DFT results

Compound & Case & Theory & Remark & Result \\
\hline
polar orthorhombic (Pca21) ZrO2 with La on 6.25% of the cation sites and compensating vacancies on 1.56% of the O sites, with the dopants filling adjacent cation planes in turn, normal to the polar phase's b axis & stress-free, Zr30La2O63 cell, single domain, axis 1 the long one and 3 along the polarization as counted from fluorite & DFT-r2SCAN & not checked against measurements & piezoelectric coefficient d33 -2.1 pm/V; piezoelectric coefficient d31 -5.1 pm/V; piezoelectric coefficient d32 -2.4 pm/V; piezoelectric coefficient d15 -6.4 pm/V; piezoelectric coefficient d24 8.3 pm/V; effective thin-film piezoelectric constant d33,f, clamped in plane, along c -4.30 pm/V \\
wurtzite Al0.75Sc0.25N with Ca on 6.25% of the cation sites and compensating vacancies on 2.08% of the N sites & stress-free, one quasi-random Al33Sc12Ca3N47 cell, single domain & DFT-PBEsol & the same calculation in r2SCAN+rVV10 missed its lab check & piezoelectric coefficient d33 24.6 pm/V; piezoelectric coefficient d31 -8.8 pm/V; piezoelectric coefficient d15 -3.9 pm/V; effective thin-film piezoelectric constant d33,f, clamped in plane, along c 14.12 pm/V \\
polar orthorhombic (Pca2_1) HfO2, Al on 6.25% of cation sites, Si on 3.12% of cation sites, compensating O vacancies on 1.56% of O sites & stress-free, one quasi-random Hf29Al2SiO63 cell, single domain, axis 1 the long one and 3 along the polarization as counted from fluorite & DFT (LDA) & not checked against measurements; uncertain, as one strain is very soft & piezoelectric coefficient d33 -2.1 pm/V; piezoelectric coefficient d31 -1.8 pm/V; piezoelectric coefficient d32 -3.7 pm/V; piezoelectric coefficient d15 -9.4 pm/V; piezoelectric coefficient d24 13.0 pm/V \\
polar orthorhombic (Pca2_1) ZrO2, Al on 6.25% of cation sites, Gd on 6.25% of cation sites, compensating O vacancies on 3.12% of O sites & stress-free, one quasi-random Zr28Al2Gd2O62 cell, single domain, axis 1 the long one and 3 along the polarization as counted from fluorite & DFT-r2SCAN & not checked against measurements; a more distorted form of the stress-free polar phase is lower & piezoelectric coefficient d33 -3.9 pm/V; piezoelectric coefficient d31 -5.1 pm/V; piezoelectric coefficient d32 -1.9 pm/V; piezoelectric coefficient d15 -5.8 pm/V; piezoelectric coefficient d24 11.7 pm/V; effective thin-film piezoelectric constant d33,f, clamped in plane, along c -5.71 pm/V \\
wurtzite-structure GaN containing 4.17 at.% zinc and 2.08 at.% niobium relative to total cations & stress-free, one quasi-random Ga45Zn2NbN48 cell, single domain & DFT-r2SCAN & the same calculation in r2SCAN+rVV10 missed its lab check & piezoelectric coefficient d33 2.7 pm/V; piezoelectric coefficient d31 -1.4 pm/V; piezoelectric coefficient d15 -2.9 pm/V; effective thin-film piezoelectric constant d33,f, clamped in plane, along c 1.99 pm/V \\
wurtzite Al0.83Sc0.17N with La on 4.17% of the cation sites & stress-free, one quasi-random Al38Sc8La2N48 cell, single domain & DFT (LDA) & the same calculation in r2SCAN+rVV10 missed its lab check & piezoelectric coefficient d33 12.3 pm/V; piezoelectric coefficient d31 -4.9 pm/V; piezoelectric coefficient d15 -4.7 pm/V; effective thin-film piezoelectric constant d33,f, clamped in plane, along c 7.59 pm/V \\
wurtzite-structure Al0.75Sc0.25N containing 4.17 at.% magnesium and 4.17 at.% hafnium relative to total cations & stress-free, one quasi-random Al32Sc12Hf2Mg2N48 cell, single domain & DFT-HSE06 & the same calculation in r2SCAN+rVV10 missed its lab check & piezoelectric coefficient d33 18.9 pm/V; piezoelectric coefficient d31 -6.9 pm/V; piezoelectric coefficient d15 -2.6 pm/V; effective thin-film piezoelectric constant d33,f, clamped in plane, along c 10.81 pm/V \\
polar orthorhombic (Pca21) Hf0.5Zr0.5O2 with Y on 12.5% of the cation sites and Nb on 12.5% of the cation sites & stress-free, one quasi-random Hf12Zr12Y4Nb4O64 cell, single domain, axis 1 the long one and 3 along the polarization as counted from fluorite & DFT-HSE06 & not checked against measurements & piezoelectric coefficient d33 -2.4 pm/V; piezoelectric coefficient d31 -10.3 pm/V; piezoelectric coefficient d32 -2.4 pm/V; piezoelectric coefficient d15 -6.7 pm/V; piezoelectric coefficient d24 7.8 pm/V; effective thin-film piezoelectric constant d33,f, clamped in plane, along c -5.01 pm/V \\
wurtzite-type Al0.67Sc0.33N with lanthanum substituted on 2.08% of the cation sites & stress-free, one quasi-random Al31Sc16LaN48 cell, single domain & DFT-r2SCAN & the same calculation in r2SCAN+rVV10 missed its lab check & piezoelectric coefficient d33 20.9 pm/V; piezoelectric coefficient d31 -7.6 pm/V; piezoelectric coefficient d15 -3.0 pm/V; effective thin-film piezoelectric constant d33,f, clamped in plane, along c 11.64 pm/V \\
polar orthorhombic (Pca21) ZrO2 with La on 6.25% of the cation sites, Si on 3.12% of the cation sites and compensating vacancies on 1.56% of the O sites & stress-free, one quasi-random Zr29La2SiO63 cell, single domain, axis 1 the long one and 3 along the polarization as counted from fluorite & DFT-r2SCAN & not checked against measurements; the polar phase is strongly distorted; uncertain, as one strain is very soft & piezoelectric coefficient d33 -7.3 pm/V; piezoelectric coefficient d31 -90.4 pm/V; piezoelectric coefficient d32 -35.6 pm/V; piezoelectric coefficient d15 593.1 pm/V; piezoelectric coefficient d24 722.5 pm/V \\
wurtzite Al0.67Sc0.33N with Si on 2.08% of the cation sites and C on 2.08% of the anion sites & stress-free, one quasi-random Al31Sc16SiCN47 cell, single domain & DFT-r2SCAN & the same calculation in r2SCAN+rVV10 missed its lab check & piezoelectric coefficient d33 20.5 pm/V; piezoelectric coefficient d31 -7.4 pm/V; piezoelectric coefficient d15 -2.2 pm/V; effective thin-film piezoelectric constant d33,f, clamped in plane, along c 11.43 pm/V \\
polar orthorhombic (Pca21) Hf0.5Zr0.5O2 with Al on 3.12% of the cation sites and Ta on 3.12% of the cation sites & stress-free, one quasi-random Hf15Zr15AlTaO64 cell, single domain, axis 1 the long one and 3 along the polarization as counted from fluorite & r2SCAN+rVV10 & not checked against measurements & piezoelectric coefficient d33 -2.3 pm/V; piezoelectric coefficient d31 -4.0 pm/V; piezoelectric coefficient d32 -2.3 pm/V; piezoelectric coefficient d15 -3.7 pm/V; piezoelectric coefficient d24 7.8 pm/V; effective thin-film piezoelectric constant d33,f, clamped in plane, along c -4.11 pm/V \\
wurtzite-type GaN with indium substituted on 25% of the cation sites & stress-free, one quasi-random Ga36In12N48 cell, single domain & r2SCAN+rVV10 & this method missed its lab check & piezoelectric coefficient d33 3.9 pm/V; piezoelectric coefficient d31 -2.0 pm/V; piezoelectric coefficient d15 -4.3 pm/V; effective thin-film piezoelectric constant d33,f, clamped in plane, along c 2.77 pm/V \\
wurtzite-type ZnO with magnesium substituted on 41.7% of the cation sites & stress-free, one quasi-random Zn28Mg20O48 cell, single domain & DFT-PBEsol & the same calculation in r2SCAN+rVV10 missed its lab check & piezoelectric coefficient d33 15.9 pm/V; piezoelectric coefficient d31 -7.2 pm/V; piezoelectric coefficient d15 -11.0 pm/V; effective thin-film piezoelectric constant d33,f, clamped in plane, along c 7.85 pm/V \\
Ga0.75Sc0.25N (wurtzite), O content 6.25% of anion sites, compensating cation vacancies 2.08% of cation sites & stress-free, one quasi-random Ga35Sc12N45O3 cell, single domain & DFT (LDA) & the same calculation in r2SCAN+rVV10 missed its lab check & piezoelectric coefficient d33 10.8 pm/V; piezoelectric coefficient d31 -4.5 pm/V; piezoelectric coefficient d15 -4.1 pm/V; effective thin-film piezoelectric constant d33,f, clamped in plane, along c 6.40 pm/V \\
wurtzite ZnO with Li on 8.33% of the cation sites and B on 8.33% of the cation sites & stress-free, one quasi-random Zn40Li4B4O48 cell, single domain & r2SCAN+rVV10 & this method missed its lab check & piezoelectric coefficient d33 13.4 pm/V; piezoelectric coefficient d31 -6.0 pm/V; piezoelectric coefficient d15 -12.2 pm/V; effective thin-film piezoelectric constant d33,f, clamped in plane, along c 7.78 pm/V \\
polar o-Hf0.25Zr0.75O2 with 3.12% of the cations replaced by Ge & stress-free, one quasi-random Zr24Hf7GeO64 cell, single domain, axis 1 the long one and 3 along the polarization as counted from fluorite & DFT-HSE06 & not checked against measurements & piezoelectric coefficient d33 -1.8 pm/V; piezoelectric coefficient d31 -6.0 pm/V; piezoelectric coefficient d32 -2.0 pm/V; piezoelectric coefficient d15 -5.9 pm/V; piezoelectric coefficient d24 8.6 pm/V; effective thin-film piezoelectric constant d33,f, clamped in plane, along c -3.78 pm/V \\
polar orthorhombic (Pca21) HfO2 with Y on 12.5% of the cation sites and F on 6.25% of the anion sites & stress-free, one quasi-random Hf28Y4O60F4 cell, single domain, axis 1 the long one and 3 along the polarization as counted from fluorite & DFT-r2SCAN & not checked against measurements & piezoelectric coefficient d33 -1.4 pm/V; piezoelectric coefficient d31 -2.4 pm/V; piezoelectric coefficient d32 -1.6 pm/V; piezoelectric coefficient d15 -2.2 pm/V; piezoelectric coefficient d24 6.9 pm/V; effective thin-film piezoelectric constant d33,f, clamped in plane, along c -2.66 pm/V \\
polar orthorhombic (Pca21) Hf0.5Zr0.5O2 with Lu on 12.5% of the cation sites and Nb on 12.5% of the cation sites & stress-free, one quasi-random Hf12Zr12Lu4Nb4O64 cell, single domain, axis 1 the long one and 3 along the polarization as counted from fluorite & DFT-r2SCAN & not checked against measurements & piezoelectric coefficient d33 -1.8 pm/V; piezoelectric coefficient d31 -6.5 pm/V; piezoelectric coefficient d32 -2.5 pm/V; piezoelectric coefficient d15 -4.9 pm/V; piezoelectric coefficient d24 8.8 pm/V; effective thin-film piezoelectric constant d33,f, clamped in plane, along c -4.15 pm/V \\
cation-deficient wurtzite GaN with 4.17% of cation sites vacant to compensate Si on 12.5% of cation sites & stress-free, one quasi-random Ga40Si6N48 cell, single domain & DFT-r2SCAN & the same calculation in r2SCAN+rVV10 missed its lab check & piezoelectric coefficient d33 2.6 pm/V; piezoelectric coefficient d31 -1.3 pm/V; piezoelectric coefficient d15 -2.9 pm/V; effective thin-film piezoelectric constant d33,f, clamped in plane, along c 1.99 pm/V \\
wurtzite-structure AlN containing 8.33 at.% lithium and 8.33 at.% tantalum relative to total cations & stress-free, one quasi-random Al40Li4Ta4N48 cell, single domain & r2SCAN+rVV10 & this method missed its lab check & piezoelectric coefficient d33 12.9 pm/V; piezoelectric coefficient d31 -4.3 pm/V; piezoelectric coefficient d15 -2.4 pm/V; effective thin-film piezoelectric constant d33,f, clamped in plane, along c 9.04 pm/V \\
wurtzite-structure GaN containing 25 at.% magnesium and 25 at.% germanium relative to total cations & stress-free, one quasi-random Ga24Mg12Ge12N48 cell, single domain & DFT-HSE06 & the same calculation in r2SCAN+rVV10 missed its lab check & piezoelectric coefficient d33 3.8 pm/V; piezoelectric coefficient d31 -1.8 pm/V; piezoelectric coefficient d15 -3.1 pm/V; effective thin-film piezoelectric constant d33,f, clamped in plane, along c 2.81 pm/V \\
wurtzite Al0.75Sc0.25N with Zr on 12.5% of the cation sites and compensating vacancies on 4.17% of the cation sites & stress-free, one quasi-random Al28Sc12Zr6N48 cell, single domain & r2SCAN+rVV10 & this method missed its lab check & piezoelectric coefficient d33 25.5 pm/V; piezoelectric coefficient d31 -8.6 pm/V; piezoelectric coefficient d15 -1.6 pm/V; effective thin-film piezoelectric constant d33,f, clamped in plane, along c 14.78 pm/V \\
wurtzite-structure AlN containing 25 at.% magnesium and 25 at.% germanium relative to total cations & stress-free, one quasi-random Al24Mg12Ge12N48 cell, single domain & DFT-r2SCAN & the same calculation in r2SCAN+rVV10 missed its lab check & piezoelectric coefficient d33 5.0 pm/V; piezoelectric coefficient d31 -2.2 pm/V; piezoelectric coefficient d15 -2.9 pm/V; effective thin-film piezoelectric constant d33,f, clamped in plane, along c 3.76 pm/V \\